Calculated properties

Ti₄MoC₄N (space group R3̄m) by r²SCAN+rVV10 → calculated Eg 0.00 eV
NbRhSb (space group Pnma) by r2SCAN → cell volume per atom 17.8 Å3/atom
hexagonal Sc₃In by r²SCAN+rVV10 → crystal density 4.52 g cm⁻³, formation energy with respect to competing phases -25 meV/atom, cohesive energy per atom 4.20 eV/atom, total density of states (TDOS) at EF 0.76 per eV per atom [measured: density = 4.38 g/cm³ (hexagonal)]
Zn3In2O6 (space group R3m) by r2SCAN → net magnetization 0.00 μB/atom
defect chalcopyrite CdGa₂Se₄, (100) slab by r²SCAN+rVV10 → surface energy 0.63 J/m^2
Ti₃SiO₈ (space group I4̄2m) by r2SCAN → r2SCAN-calculated ε_inf 6.47
CuHg₂AlS₄ (space group I4̄) by DD-RSH-CAM with spin-orbit coupling → calculated Eg 1.77 eV
Ag2CdGeTe3S (space group Cm) by HSE06 → calculated minimum direct band gap 0.68 eV, crystal density 5.68 g cm⁻³